First-principles data

| Compound | System | Theory | Remark | Result |
|---|---|---|---|---|
| O-site F dopant in amorphous InGaZnO (In/Ga/Zn = 3/2/1) | O site, d(Ga–O) = 1.86, 1.95 Å and d(In–O) = 2.15 Å in the defect-free cell | HSE06 (relaxed in HSE06) | a learned potential made the glass; not checked against measurements; one site in one model; a lower form exists; includes a lasting rearrangement of the glass | Fermi level, counted upwards from the conduction band minimum, at which the ion takes two electrons and parts into a neutral O vacancy and a distant ion (charge +1) 0.87 eV |
| the first transition state in the aqueous cleavage of the Si-Si bond of Si(OH)3-Si(OH)3 (a cluster model of silicon) by OH⁻ | 3 further explicit waters, etchant at 1 mol/L, associative path; at this point: Si-O forms | B3LYP-D4/C-PCM | - | length of the Si–Si bond to the leaving group 2.349 Å; imag. freq. (abs. value) 142 cm^-1; Si-O distance (forming bond) 2.414 Å; angle between the forming bond and the leaving-group bond 81 degrees |